DFT results

According to HISS, intermetallic Pd2NiAu(10-10) (space group R-3m) (6.4 Å film) has a theoretical energy band gap of 0.00 eV.

At the DFT-r2SCAN level, the (100) surface of BeZnSn2As4 (space group I-4) (11.4 Å film) shows an ionization potential of 5.08 eV.